Q: What does LDA give for MoCu5 [R-3c] (-1.5% biaxial strain in the (0001) plane)?
A: The strain along the (0001) plane normal is 1.328 %.

Task: estimate the PBEsol result for Al2PAs [R3m] (+0.5% biaxial strain in the (0001) plane).
Answer: strain along the (0001) plane normal -0.273 %

Task: estimate the rev-vdW-DF2 result for Ge2Si3C3Sn2 [P3m1] (+1.5% biaxial strain in the (0001) plane).
Answer: strain along the (0001) plane normal -0.461 %

Q: What does PBEsol give for GeSi4C [P3m1] (+2% biaxial strain in the (0001) plane)?
A: The strain along the (0001) plane normal is -0.900 %.